Computed values

[RPBE] Heusler Co2MnGa [Fm-3m], (110) surface: adsorption energy of intact H2S (RPBE) = -0.74 eV
[r2SCAN] Ga3Ba3N5 [C2/c], (001) slab: γ_surf = 0.75 J/m2